a-SiO2 (4.1 OH/nm²), (benzene)(1,3-cyclohexadiene)ruthenium adsorbed on a full inhibitor layer of (dimethylamino)trimethylsilane (bound by SiMe3(NMe2) + H* → SiC3H9* + C2H7N; 2.8 per nm²), 1.45 nm² surface unit cell
functional: ωB97M-V//r²SCAN+rVV10
remark: not checked against measurements; one patch of a glass that a learned potential made; the slab has a lower form
energy of molecular adsorption, with negative values meaning bound: -0.77 eV